crystal	symmetry	system	theory	remark	result
Ba1 Ca1 Ge1 S4	P2_1/m	substitutional Cl impurity at the S site (Cl_S) (site 1 of 3), 1 in 16	TASK	-	cell spin magnetic moment 1 μB; maximum site-projected spin moment 0.338 μB
SrCaSi	P31m	Ga substituting for Si (next to 6 Ca and 3 Sr), 1 in 9	HSEsol	-	cell spin magnetic moment 1 μB; maximum site-projected spin moment 0.046 μB
Al1 La3 Mg1 S7	P6_3	substitutional Br impurity at the S site (Br_S) (site 3 of 3), 1 in 14	HSE06 hybrid DFT	doubtful	cell spin magnetic moment 0.250 μB; maximum site-projected spin moment 0.042 μB
Na1 P1 Rb2	P6_3/mmc	neutral vacant Rb site (Va_Rb), 32-atom cell	DFT (PBEsol)	-	cell spin magnetic moment 0.989 μB; maximum site-projected spin moment 0.128 μB
LaYCu2O2Te2	P4mm	neutral Cu-on-Y antisite, 32-atom cell	TASK	doubtful	cell spin magnetic moment 0.468 μB; maximum site-projected spin moment 0.281 μB
Ag6 O8 S1 Si1	I4_1/amd	substitutional Hf impurity at the Ag site (Hf_Ag) (4-fold site), 1 in 12	r2SCAN meta-GGA	doubtful	cell spin magnetic moment 0.333 μB; maximum site-projected spin moment 0.021 μB
O7 P2 Sr2	C2/m	substitutional Sn impurity at the P site (Sn_P), 25% Sn	BLYP	-	cell spin magnetic moment 1 μB; maximum site-projected spin moment 0.174 μB
Al7P6As	Imm2	neutral Al vacancy (site 2 of 4), 28-atom cell	DFT-LDA	doubtful: the moment doesn't fit the electron count, so bands are partly filled on this k-mesh	cell spin magnetic moment 1.138 μB; maximum site-projected spin moment 0.320 μB
As4 Ga1 In4 Sb1	Imm2	neutral vacant As site (Va_As) (site 2 of 4), 30-atom cell	r2SCAN+D4	doubtful	cell spin magnetic moment 0.335 μB; maximum site-projected spin moment 0.036 μB
Hf1 S7 Se1 Sn3	Cm	substitutional As impurity at the S site (As_S) (site 5 of 7), 1 in 14	r2SCAN meta-GGA	-	cell spin magnetic moment 1 μB; maximum site-projected spin moment 0.433 μB
Cl1 Co1 H1 O1	P6_3mc	substitutional Fe impurity at the Co site (Fe_Co), 5.56% Fe	r2SCAN meta-GGA	-	cell spin magnetic moment 55 μB; maximum site-projected spin moment 3.617 μB
sodalite-type Ca4Al6O13	-	substitutional Fe impurity at the Al site (Fe_Al), 1 in 12	DFT (PBEsol)	-	cell spin magnetic moment 5 μB; maximum site-projected spin moment 3.683 μB
Cu6 Mn1 Se8 W1	P-4m2	neutral vacant Se site (Va_Se) (next to 3 Cu and 1 Mn), 32-atom cell	r2SCAN+rVV10	-	cell spin magnetic moment 8 μB; maximum site-projected spin moment 4.164 μB
Ag1 C1 N1 O1	P2_1/m	substitutional Cl impurity at the O site (Cl_O), 1 in 8	r2SCAN+D3(BJ)	-	cell spin magnetic moment 1 μB; maximum site-projected spin moment 0.188 μB
Cr1 P1 S3 Te1	-	substitutional Co impurity at the Cr site (Co_Cr) in a sheet, 1 in 6	r2SCAN meta-GGA	-	cell spin magnetic moment 15 μB; maximum site-projected spin moment 2.990 μB
AlB4N5	Imm2	C substituting for N (next to 3 B), 1 in 25	r2SCAN+D4	-	cell spin magnetic moment 1 μB; maximum site-projected spin moment 0.310 μB
As3 Ga2 In5 Sb4	Cm	neutral Sb antisite on the In site (Sb_In) (site 5 of 5), 42-atom cell	DFT-LDA	doubtful: the moment doesn't fit the electron count, so bands are partly filled on this k-mesh	cell spin magnetic moment 0.521 μB; maximum site-projected spin moment 0.074 μB
S3 Sb2	-	neutral Sb antisite on the S site (Sb_S) (2-fold site) in a sheet, 30-atom cell	r2SCAN meta-GGA	-	cell spin magnetic moment 1 μB; maximum site-projected spin moment 0.301 μB
Hf3 N8 V3 Zr2	R3m	substitutional O impurity at the N site (O_N) (site 5 of 8), 4.17% O	mBEEF	doubtful	cell spin magnetic moment 14.14 μB
stannite Cu2HgGeS4	-	substitutional vanadium impurity at the Hg site, 1 in 5	DFT (PBEsol)	-	cell spin magnetic moment 2.926 μB; maximum site-projected spin moment 2.069 μB
Sc2Ni2O7	Fd-3m	Co substituting for Ni, 1 in 8	DFT (PBEsol)	-	cell spin magnetic moment 1 μB; maximum site-projected spin moment 0.759 μB
Ba2 Sr7	P-31m	neutral vacant Ba site (Va_Ba), 27-atom cell	DFT (PBEsol)	doubtful: the moment doesn't fit the electron count, so bands are partly filled on this k-mesh	cell spin magnetic moment 2.166 μB; maximum site-projected spin moment 0.068 μB
Sc6ReO12	R-3	neutral He interstitial, 38-atom cell	r2SCAN meta-GGA	-	cell spin magnetic moment 2 μB; maximum site-projected spin moment 0.531 μB
Ga6 In1 N7	R3	substitutional C impurity at the N site (C_N) (site 1 of 3), 1 in 14	r2SCAN meta-GGA	-	cell spin magnetic moment 0.996 μB; maximum site-projected spin moment 0.272 μB
NpCuPO	P4/nmm	neutral Np vacancy, 32-atom cell	HSE06 hybrid DFT	-	cell spin magnetic moment 19.07 μB; maximum site-projected spin moment 2.564 μB
CaGeO3 perovskite	Pnma	substitutional Cr impurity at the Ge site (Cr_Ge), 1 in 8	vdW-DF-C09	-	cell spin magnetic moment 2 μB; maximum site-projected spin moment 1.750 μB
I1 La1 Na2 O6	R-3	substitutional Ba impurity at the La site (Ba_La), 1 in 7	DD-RSH-CAM	-	cell spin magnetic moment 1 μB; maximum site-projected spin moment 0.066 μB
ScCuOS	R-3m	Cl substituting for O, 1 in 8	r2SCAN+D3(BJ)-ATM	-	cell spin magnetic moment 1 μB; maximum site-projected spin moment 0.133 μB
In1 P1 S3 Se1	P1	substitutional Cl impurity at the S site (Cl_S) (site 2 of 3), 1 in 18	DFT (PBEsol)	-	cell spin magnetic moment 1 μB; maximum site-projected spin moment 0.213 μB
Cs1 Se3 Y1 Zn1	Cmcm	substitutional N impurity at the Se site (N_Se) (4-fold site), 1 in 18	r2SCAN meta-GGA	doubtful: the moment doesn't fit the electron count, so bands are partly filled on this k-mesh	cell spin magnetic moment 0.528 μB; maximum site-projected spin moment 0.093 μB
B1 C2 F2 Li1 O4	Cmcm	substitutional N impurity at the O site (N_O) (site 1 of 2), 1 in 16	DFT (PBEsol)	-	cell spin magnetic moment 1 μB; maximum site-projected spin moment 0.417 μB
Ca1 F8 Sr3	I4/mmm	substitutional Ag impurity at the Ca site (Ag_Ca), 1 in 4	N12	-	cell spin magnetic moment 1.004 μB; maximum site-projected spin moment 0.511 μB